Simulation summary

| formula | method | remark | log10 of the rate constant for desorption in s⁻¹ at 200 °C | log10 of the rate constant for desorption in s⁻¹ at 300 °C | log10 of the rate constant for desorption in s⁻¹ at 400 °C |
|---|---|---|---|---|---|
| Si-terminated hexagonal MoSi2(10-11) with adsorbed MoF4 | detailed balance with unit sticking on r2SCAN+rVV10//rev-vdW-DF2 | the same calculation in rev-vdW-DF2 missed its lab check on binding energies; the surface itself rearranges | -9.6 | -4.5 | -1.0 |
| NO adsorbate on (021)-oriented C49 TiSi2 terminated by its Si plane (lattice constants a < c < b) | detailed balance with unit sticking on RPBE//rev-vdW-DF2 | the same calculation in rev-vdW-DF2 missed its lab check on binding energies; the surface itself rearranges | -0.9 | 2.3 | 4.4 |
| HCN adsorbate on the Si termination of HfSi(210) (axis convention b < c < a) | detailed balance with unit sticking on RPBE//rev-vdW-DF2 | the same calculation in rev-vdW-DF2 missed its lab check on binding energies | 7.3 | 9.0 | 10.2 |
| SiCl2 adsorbed on the Ni/Si-terminated NiSi(111) surface | detailed balance with unit sticking on optB88-vdW//rev-vdW-DF2 | the same calculation in rev-vdW-DF2 missed its lab check on binding energies | -7.5 | -3.3 | -0.3 |
| BH2OH adsorbed on Mo(110) | detailed balance with unit sticking on rev-vdW-DF2 | this method missed its lab check on binding energies | -5.3 | -1.3 | 1.5 |
| Al(CH3CH(CH2)CH3)I2 adsorbed on Al-terminated θ-CuAl2(001) | detailed balance with unit sticking on rev-vdW-DF2 | this method missed its lab check on binding energies | -3.5 | 0.2 | 2.8 |
| N2O adsorbed on the W(110) surface | detailed balance with unit sticking on RPBE//rev-vdW-DF2 | the same calculation in rev-vdW-DF2 missed its lab check on binding energies; some starts fell apart, so it may be short-lived | 12.8 | 13.1 | 13.4 |
| SiCl3N(CH3)2 on the silicon-terminated PtSi(011) surface, Miller index referred to axes b < a < c | detailed balance with unit sticking on r2SCAN+rVV10//rev-vdW-DF2 | the same calculation in rev-vdW-DF2 missed its lab check on binding energies | 7.6 | 9.5 | 10.8 |
| Mo2N(001) slab (β phase, Mo/N termination) with Mo(PF3)6 adsorbed | detailed balance with unit sticking on r2SCAN+rVV10//rev-vdW-DF2 | the same calculation in rev-vdW-DF2 missed its lab check on binding energies | 9.1 | 10.5 | 11.6 |
| Zn(ads) on Ir(111) | detailed balance with unit sticking on r2SCAN+rVV10//rev-vdW-DF2 | the same calculation in rev-vdW-DF2 missed its lab check on binding energies | -9.6 | -5.5 | -2.6 |
| atomic Cl adsorbed on Al/Ni-terminated NiAl(110) | detailed balance with unit sticking on RPBE//rev-vdW-DF2 | the same calculation in rev-vdW-DF2 missed its lab check on binding energies | -15.1 | -10.0 | -6.4 |
| SiCl2F2 on the silicon-terminated IrSi(011) surface, Miller index referred to axes b < a < c | detailed balance with unit sticking on rev-vdW-DF2 | this method missed its lab check on binding energies | 12.7 | 13.1 | 13.5 |